Calculated properties

compound	system	method	remark	mean adsorption energy per O atom (O taken from gaseous H2O minus H2, negative if exothermic) [eV]
a layer of atomic O on the Si-terminated PtSi(011) surface	axes b < a < c, 10.1 O atoms/nm²	RPBE on rescaled rev-vdW-DF2 geometries	the same calculation in rev-vdW-DF2 missed its lab check on pure metals; metastable, as a structure with a displaced host atom lies over 1 eV lower	0.57
layer of atomic O on the Ni-terminated δ-Ni2Si(100) surface	axes b < a < c, 9.6 O atoms/nm²	rev-vdW-DF2	this method missed its lab check on pure metals; the clean slab may be magnetic; metastable, as a structure with another adatom moved lies lower	0.11
layer of atomic O on the Ru(0001) surface	5.2 O atoms/nm²	BEEF-vdW on rescaled rev-vdW-DF2 geometries	the same calculation in rev-vdW-DF2 missed its lab check on pure metals	-0.24
layer of atomic O on the Al-terminated θ-CuAl2(001) surface	9.6 O atoms/nm²	BEEF-vdW on rescaled rev-vdW-DF2 geometries	the same calculation in rev-vdW-DF2 missed its lab check on pure metals; the layer reconstructs the surface, and other reconstructions may be lower	-2.06
layer of atomic O on the Al-terminated Al3Ti(110) surface	5.7 O atoms/nm²	rev-vdW-DF2	this method missed its lab check on pure metals; metastable, as a structure with another adatom moved lies lower	-1.85
layer of atomic O on the Si-terminated tetragonal MoSi2(112) surface	4.8 O atoms/nm²	BEEF-vdW on rescaled rev-vdW-DF2 geometries	the same calculation in rev-vdW-DF2 missed its lab check on pure metals	-0.96